{"formula": "MoRh2Pd", "sg": "Pmmn", "xc": "r²SCAN", "CIELAB lightness": 85, "CIELAB a*": -1, "CIELAB yellow-blue coordinate b*": -2, "chroma C*": 2}
{"formula": "La8Pt5Au", "sg": "No. 82", "xc": "r²SCAN", "⟨V_Bader⟩(La) [Å3]": 23.4, "⟨V_Bader⟩(Pt) [Å3]": 33.3, "⟨V_Bader⟩(Au) [Å3]": 34.1}
{"formula": "Cu2PtGa", "sg": "No. 123", "xc": "r²SCAN", "CIELAB lightness": 79, "CIELAB a*": 4, "CIELAB yellow-blue coordinate b*": 3, "chroma C*": 5}
{"formula": "LaTiTaO6", "sg": "C2", "xc": "r²SCAN", "distance between the nearest titanium and oxygen atoms [Å]": 1.88, "distance between the nearest tantalum and oxygen atoms [Å]": 1.92, "distance between the nearest lanthanum and oxygen atoms [Å]": 2.42}
{"formula": "SrPd2In2", "sg": "I4/mmm", "xc": "r²SCAN", "cell volume per atom [Å³ per atom]": 23.6}
{"formula": "K3PaS8", "sg": "No. 121", "xc": "r2SCAN+rVV10", "hole effective mass in the ab plane [m₀]": 1.6, "hole effective mass along c [m₀]": 1.2}
{"formula": "Pt5ZnAl2", "sg": "No. 65", "xc": "r²SCAN", "CIELAB lightness": 80, "CIELAB a*": 1, "CIELAB yellow-blue coordinate b*": -2, "chroma C*": 2}
{"formula": "ZrCrP", "sg": "No. 62", "xc": "r²SCAN", "stiffness matrix element C11 [GPa]": 290, "stiffness matrix element C12 [GPa]": 105, "stiffness matrix element C13 [GPa]": 59.6, "stiffness matrix element C22 [GPa]": 271, "stiffness matrix element C23 [GPa]": 87.3, "stiffness matrix element C33 [GPa]": 267}